At the r2SCAN+rVV10 level, Ni4SnSiO8 [F-43m, No. 216] shows a total magnetic moment per atom of 0.57 μB per atom.
At the PET-OMat-S (machine-learned potential) level, CaAg2SnSe4 [I-4, No. 82] shows a c44 of 11.41 GPa, a νH of 0.392, a longitudinal acoustic velocity (polycrystalline average) of 3.268 km/s, an aggregate shear-wave velocity VS of 1.378 km/s and a θD from the mean sound velocity of 148.7 K.